DFT results

| Formula | System | Functional | Remark | Result |
|---|---|---|---|---|
| Ru(0001) with a quarter monolayer of atomic oxygen adsorbed at hcp hollows in a (2×2) arrangement | S atom (bonded to C, and to 2 Ru of the surface) of intact adsorbed COS, surface coverage 0.99 nm⁻² | r2SCAN ΔSCF on r2SCAN+rVV10 geometries | not checked against measurements; partly dissociated, with a bond stretched by over 18%; at best metastable, as a reacted form is lower | BE(S 2p3/2) + Φ(adsorbate-free surface) − BE(S 2p3/2, S bonded to C in COS gas) -3.49 eV; S 2p3/2 initial-state shift vs. C-bound S in COS(g), adsorbate-free surface work function added 0.78 eV; S 2p3/2 final-state shift (screening part only) vs. C-bonded S in COS(g), after adding the adsorbate-free surface work function -4.27 eV |
| clean C54 TiSi<sub>2</sub>(001) surface | S atom (bonded to H and C, and to Ti of the surface) of intact adsorbed MeSH, surface coverage 0.64 nm⁻² | r2SCAN ΔSCF on r2SCAN+rVV10 geometries | not checked against measurements; the thin slab distorts; the surface is metastable, as it has a lower form | core-level S 2p3/2 binding-energy shift (relative to S bonded to H and C in gaseous MeSH, after adding the adsorbate-free surface's work function) -1.63 eV; initial-state part of the S 2p3/2 shift (relative to S bonded to H and C in gaseous MeSH, after adding the adsorbate-free surface's work function) 1.39 eV; final-state (screening) part of the S 2p3/2 shift (relative to S bonded to H and C in gaseous MeSH, after adding the adsorbate-free surface's work function) -3.02 eV |
| dried amorphous SiO<sub>2</sub> substrate with exposed, strained silicon sites and 1.4 × 10¹⁴ free OH groups per cm² | S atom (bonded to H and C, and to Si of the surface) of intact adsorbed BuSH, surface coverage 0.69 nm⁻² | HSE06 ΔSCF on r2SCAN+rVV10 geometries | not checked against measurements; one small patch, and a learned potential made the glass; the surface is metastable, as it has a lower form | core-level S 2p3/2 binding-energy shift (relative to S bonded to H and C in gaseous BuSH) 1.81 eV |
| bare Ir(111) slab | S atom (in F3S; bonded to 3 F, and to Ir of the surface) of reacted SF6 (split into F3S (on Ir) and 3 × F (on Ir)), surface coverage 0.98 nm⁻² | PBEsol ΔSCF on r2SCAN+rVV10 geometries | not checked against measurements; other products may be lower | XPS chemical shift of S 2p3/2 vs. S bonded to 6 F in SF<sub>6</sub>(g) (adsorbate-free surface work function added) -6.10 eV |
| pristine NiAl(110) | S atom (bonded to H and C, and to Ni of the surface) of intact adsorbed EtSH, surface coverage 1.08 nm⁻² | r2SCAN ΔSCF on r2SCAN+rVV10 geometries | not checked against measurements | core-level S 2p3/2 binding-energy shift (relative to S bonded to H and C in gaseous EtSH, after adding the adsorbate-free surface's work function) -0.66 eV; initial-state part of the S 2p3/2 shift (relative to S bonded to H and C in gaseous EtSH, after adding the adsorbate-free surface's work function) 2.37 eV; final-state (screening) part of the S 2p3/2 shift (relative to S bonded to H and C in gaseous EtSH, after adding the adsorbate-free surface's work function) -3.03 eV |
| surface-hydroxylated m-ZrO<sub>2</sub>(-111) (4.5 OH_br/nm²) | S atom (in CH3O3S; bonded to 3 O and C) of the adsorbed product of the step OH* + MeSO3H → O3SMe* + H2O, surface coverage 0.75 nm⁻² | r2SCAN ΔSCF on r2SCAN+rVV10 geometries | not checked against measurements; the product may have lower forms | S 2p3/2 core-level shift relative to S bonded to 3 O and C in gas-phase MeSO3H -1.29 eV; initial-state part of the S 2p3/2 shift (relative to S bonded to 3 O and C in gaseous MeSO3H) 0.25 eV; final-state (screening) part of the S 2p3/2 shift (relative to S bonded to 3 O and C in gaseous MeSO3H) -1.54 eV |
| clean NiSi(010) slab (Miller indices referred to the Pnma cell with b shortest) | S atom (bonded to 2 C, and to Si of the surface) of intact adsorbed thiophene, surface coverage 0.89 nm⁻² | RPBE ΔSCF on r2SCAN+rVV10 geometries | not checked against measurements; the thin slab distorts; the surface is metastable, as it has a lower form | core-level S 2p3/2 binding-energy shift (relative to S bonded to 2 C in gaseous thiophene, after adding the adsorbate-free surface's work function) -1.63 eV |
| clean m-HfO<sub>2</sub>(-111) | S atom (bonded to H and C, and to Hf of the surface; donating an H bond to O) of intact adsorbed EtSH, surface coverage 0.76 nm⁻² | HSE06 ΔSCF on r2SCAN+rVV10 geometries | not checked against measurements; at best metastable, as a reacted form is lower | S 2p3/2 core-electron binding energy shift (ΔCEBE) relative to S bonded to H and C in the free ethanethiol molecule -0.74 eV |
| bare α-Al2O3(0001) | S atom (bonded to 2 C) of intact adsorbed thiophene, coverage 0.73 per nm² | HSE06 ΔSCF on r2SCAN+rVV10 geometries | not checked against measurements | core-level S 2p3/2 binding-energy shift (relative to S bonded to 2 C in gaseous thiophene) 0.14 eV |